Simulation summary

Compound, Space group, System, Functional, Remark, Mean Fermi speed [10⁵ m/s]
Pd2TiLa, No. 123, constrained to the LaScPd2 lattice, r²SCAN+SOC, doubtful, 3.206